Computed values

HgAgCuSiS4 in Pc, No. 7 was studied in evGW0@r²SCAN, where its theoretical band gap equals 1.30 eV.

Within HSE06, NiMnN2 in I-42d, No. 122 is found to have a theoretical band gap of 0.00 eV.

The (001) surface of SrZrO3 in C2/c (11.1 Å film) was studied in PBEsol, where its theoretical band gap equals 3.44 eV.

A (1 0 0)-oriented surface of In3Ni7 in C2/m, No. 12 (thickness t = 6.5 Å) was studied in BLYP, where its theoretical band gap equals 0.00 eV.

Within HSE06, a (0 1 0)-oriented surface of disodium acetylide in Immm, No. 71 (thickness t = 10.8 Å) is found to have a theoretical band gap of 4.56 eV.

A 2D form of Ga4Se3S in Cm, No. 8 (2 monolayers) was studied in HSE06@PBE, where its theoretical band gap equals 2.48 eV.

Hg4BeSe3S2 in Imm2, No. 44 was studied in OFR2, where its theoretical band gap equals 0.00 eV.

A (100) film of MoB (about 8 Å thick) was studied in HSE06, where its theoretical band gap equals 0.00 eV.

Ga2MgPt2 in Cm, No. 8 was studied in HSE06, where its theoretical band gap equals 0.00 eV.

BeAg2SnTeS3 in P1 was studied in BEEF-vdW, where its theoretical band gap equals 0.75 eV.

A (0 0 1)-oriented surface of Cu4Y in I4/mmm, No. 139 (thickness t = 8.9 Å) was studied in HSE06, where its theoretical band gap equals 0.00 eV.

TiPt2Cu in P4/mmm was studied in HSE06, where its theoretical band gap equals 0.00 eV.

Within LDA, a 2D form of MoTiSeTe3 in C2/m, No. 12 (1L) is found to have a theoretical band gap of 0.00 eV.

Within r²SCAN, a thin (100)-oriented layer of AgKF5 (film thickness ~13 Å, plane indexed on the ordered lattice) is found to have a theoretical band gap of 0.00 eV.

The (001) surface of Cr4SnS8 in F-43m (5.0 Å film) was studied in HSEsol, where its theoretical band gap equals 1.08 eV.

Within HSE06, Sc2HfB6 in P6/mmm is found to have a theoretical band gap of 0.00 eV.

A thin (110)-oriented layer of InCuAuHf (~9 Å thick, outermost Cu replaced by Zn) was studied in HSE06, where its theoretical band gap equals 0.00 eV.

Within PBEsol+DMFT, a (0 0 1)-oriented surface of NbVO4 in I4_1/a, No. 88 (thickness t = 7.6 Å) is found to have a theoretical band gap of 1.52 eV.

A (1 0 1)-oriented surface of Sn3Y4La2O2 in I4/mmm, No. 139 (thickness t = 9.1 Å) was studied in HISS, where its theoretical band gap equals 0.00 eV.

Within HISS, a thin (010)-oriented layer of SnNi2Y2 (~11 Å thick, outermost Ni replaced by Pt) is found to have a theoretical band gap of 0.00 eV.

Within HSE06, a (1 1 1)-oriented surface of L12 Pt3Cr in Pm-3m, No. 221 (thickness t = 6.7 Å) is found to have a theoretical band gap of 0.00 eV.

The (010) surface of Sc3RhGaAl2Sn2 in Amm2 (6.0 Å film) was studied in r²SCAN, where its theoretical band gap equals 0.00 eV.

Within HSE06, GaNi2Y2 in Immm, No. 71 is found to have a theoretical band gap of 0.00 eV.

A (0001) film of Mg3YCu3 (about 9 Å thick (on the ordered crystal's own axes)) was studied in HSE06, where its theoretical band gap equals 0.00 eV.

Within PBEsol, the (110) surface of LiCl in F-43m (11.5 Å film) is found to have a theoretical band gap of 5.86 eV. In the lab, bulk LiCl (rock salt, Fm-3m) shows a band gap of 9.4 eV (mostly low-temperature values).

Within HSE06, Ga5SbAs2Se3 in Pmm2, No. 25 is found to have a theoretical band gap of 0.98 eV.

A (1 1 0)-oriented surface of ZnPdZrMg in F-43m, No. 216 (thickness t = 9.2 Å) was studied in HSE06, where its theoretical band gap equals 0.00 eV.

Within WC, a (1 1 0)-oriented surface of Zn2Hf3 in P4/mmm, No. 123 (thickness t = 6.8 Å) is found to have a theoretical band gap of 0.00 eV.

VZrHfSe6 in R3, No. 146 was studied in LDA, where its theoretical band gap equals 0.00 eV.

Within HSE06, a thin (100)-oriented layer of Rh5Nb (~8 Å thick, outermost Nb replaced by Mo) is found to have a theoretical band gap of 0.00 eV.

Rb2GeClI3 in Immm, No. 71 was studied in GW (G0W0 from r²SCAN), where its theoretical band gap equals 1.85 eV.

A (11-20)-oriented surface of lutetium sesquitelluride in R-3, No. 148 (thickness t = 14.6 Å) was studied in HISS, where its theoretical band gap equals 2.04 eV.